First-principles data

With DFT (PBEsol), we obtain for a LaMn₆Sn₄Ge₂(10-11) slab in P6/mmm, no. 191 (8.1 Å thick film) a total magnetic moment per atom of 1.12 μB/atom.
Calculations on a neutral vacant Na site (VNa) in Na₂Fe₂OSe₂ in I4/mmm, no. 139 (calculated in a cell of 35 atoms) with DFT (PBEsol) yield an average DOS within approximately ±0.4 eV of the Fermi level of 0.653 states/eV per atom, a spin polarization near EF of -28.67 %, a net μ_spin per cell of 37.02 μB and a highest spin magnetic moment among all atomic sites of 3.085 μB.
Calculations on a Se dopant on an O site (SeO) in Cs₃PtO₄ in I4/mmm, no. 139 (1-in-16 replacement) with DFT (r2SCAN) yield an average DOS within approximately ±0.4 eV of the Fermi level of 0.948 states/eV per atom.
With DFT (PBEsol), we obtain for Ra4Mg4SbP3H4 in P3m1 an orientationally averaged effective hole mass (harmonic average) of 0.652 m₀ and a ΔH_mix relative to RaMgPH (P3m1) and RaMgSbH (P3m1) of 7.520 meV per atom.
Calculations on the (100) surface of Y2Ge5 in Pmmn (3.9 Å film) with hybrid DFT (HSE06) (remark: doubtful: it includes the strain energy of another functional's geometry) yield a surface energy γ of 0.85 J m-2.
Calculations on a neutral native Ti interstitial (Tiᵢ) in Ti₉VSi₆ in P312, no. 149 (calculated in a cell of 32 atoms) with HSE12s yield an average DOS within approximately ±0.4 eV of the Fermi level of 0.464 states/eV per atom.
Calculations on Se substituting for S (next to 1 Ag and 3 Ni) in Ni6AgS8 in R-3 (1 in 16) with DFT (r2SCAN) yield an average DOS within approximately ±0.4 eV of the Fermi level of 0.530 states/eV per atom.
With BEEF-vdW, we obtain for a U₂Ir₂Sn(1 0 0) slab in P4/mbm, no. 127 (7.6 Å thick film) a vacuum work function of 3.53 eV.